Computed values

formula & symmetry & system & method & remark & result \\
\hline
trigonal GeSi$_{2}$C$_{3}$ & P3m1 & - & rVV10 & - & theoretical band gap 1.49 eV \\
trigonal ScAlN$_{2}$ & P$\bar{3}$m1 & +1.8% shear strain between [1-100] and [0001] & PBE & - & theoretical band gap 0.30 eV \\
In5N2As3 & R3m & +0.8% uniaxial strain along [0001] & PET-OMAD-S (machine-learned potential) & - & volume per atom 22.8 Å3/atom \\
O3Br & - & sheet & revPBE+D3(BJ) & - & electron effective mass 3.01 m0 \\
As2Te2Se & R3m & - & PBE+D3(BJ) & - & compression modulus 51 GPa \\
monoclinic InSe & C2/m & +2.25% uniaxial strain along [010], other dimensions held & PET-OMAD-S+D3(BJ) (machine-learned potential) & - & E(ε) − E(0) 3.134 meV per atom; σ (uniaxial, tension positive) 1.801 GPa \\
Ruddlesden-Popper Ba$_{2}$ZrS$_{4}$ & - & +0.5% biaxial strain in the (001) plane & LDA & without LO-TO splitting & top zone-centre optical mode 379 cm-1 \\
cubic K$_{2}$NbBiO$_{6}$ & Fm$\bar{3}$m & - & MACE-MPA-0 (machine-learned potential) & - & compression modulus 122 GPa \\